1. CoWZrSi2 (I-4m2), (100)-oriented surface, 3.7-Å-thick slab: PBEsol computed band gap 0.00 eV
2. Ta2ScLuO8 (C2), neutral Lu self-interstitial, 24-site supercell: r2SCAN largest shift of a host atom 0.367 Å
3. Ti6CSb2 (P-62m), neutral Sb self-interstitial, 27-atom cell, chemical potentials of the pure elements: PET-OMat-S (machine-learned potential) defect formation energy 0.92 eV
4. InTi2Hf3 (Cmmm), (010)-oriented surface, 19.8-Å-thick slab: r2SCAN surface energy 2.16 J/m²
5. Al4Cu3Co5Mn4 (P-43m): PBEsol volume 11.7 Å³ per atom
6. CdI2-type SiS2, Fe substituting for Si, substituted fraction x = 1/9: DD-r2SCANH computed gap between filled and empty levels 1.319 eV, net spin moment of the cell 2 μB, largest spin moment on one atom 2.362 μB
7. Cu2Co3 (Cm), neutral vacant Co site (site 5 of 6), in the copper-rich limit, using a cell of 30 atoms: PBEsol defect formation energy 1.62 eV
8. HfTaGe (Pnma): r2SCAN volume 18.1 Å³ per atom